Calculated properties

| crystal | space group | case | theory | computed bandgap energy [eV] |
|---|---|---|---|---|
| 1T-TaS2 | P-3m1 | +2% uniaxial strain along [11-20], other dimensions held | HSE06+D3(BJ) | 0.00 |
| Pd2CuGa | P4/mmm | -0.8% biaxial strain in the (001) plane | MGGAC | 0.00 |
| C₉Fe₃O₉Te₂ | No. 2 | pressurized to 0.5 GPa | B1WC | 2.67 |
| simple cubic barium bismuthate | - | pressurized to 6 GPa | WC | 0.00 |
| Ag2SnSe2Te | Cmc21 | at 1.5 GPa | PBE0-1/3 | 2.14 |
| BaAu2HfS4 | I222 | on the lattice of BaAu2HfSe4 | DFT-PBEsol | 1.32 |
| Mg3Ag4Al | I4/mmm | - | r2SCAN+SOC | 0.00 |
| zirconium molybdate | No. 12 | uniaxial strain ε = +0.8% along [001] | HSE06+D3(BJ) | 4.32 |